DFT results

m-phase ZrO<sub>2</sub> with P21/c symmetry, no applied stress or strain by HSE06 on r2SCAN+rVV10 geometries (remark: not checked against measurements) → energy relative to the polar Pca21 phase -62.7 meV per formula unit